crystal	symmetry	functional	softest optical mode frequency at q = 0 (negative if unstable) [1/cm]
AgAuNi2	C2/m, monoclinic	PET-OMat-S (machine-learned potential)	106.5
BiNiPdSb	P3m1, trigonal	PET-OMat-S (machine-learned potential)	94.47
GeNiPd	Pmn2_1, orthorhombic	MACE-MPA-0 (machine-learned potential)	62.59
ordered In0.8Al0.2P0.6As0.4	R3m, rhombohedral	DFT (PBEsol)	33.34
CGe3	R3m, rhombohedral	PET-OMat-S (machine-learned potential)	87.86
In3SSe2	Cm, monoclinic	PET-MAD-S 1.6+D3(BJ) (machine-learned potential)	37.86
ordered ZnS0.8Se0.2	R3m, rhombohedral	PET-OMat-S (machine-learned potential)	43.80
ordered In0.6Ga0.4P0.8As0.2	R3m, rhombohedral	PET-OMAD-S (machine-learned potential)	36.00
CuP2Sn	I-42d, tetragonal	PET-OMAD-S (machine-learned potential)	66.32
CHfNZr	Pmn2_1, orthorhombic	DFT (PBE)	115.6
ordered Ta0.5Nb0.5As	Imm2, orthorhombic	PET-MAD-S 1.6 (machine-learned potential)	129.1
ordered PbS0.5Se0.5	Pmn2_1, orthorhombic	DFT (PBEsol)	20.72
ordered In0.75Ga0.25Se0.75S0.25	Cm, monoclinic	PET-OMat-S+D3(BJ) (machine-learned potential)	43.32
Ag2CuAl2	C2/m	PET-OMat-S (machine-learned potential)	75.71
ordered Pt2Ge0.5Si0.5	C2/m, monoclinic	PET-OMAD-S (machine-learned potential)	43.01
AlCoN2Ti4	P-6m2, hexagonal	PET-OMat-S (machine-learned potential)	79.85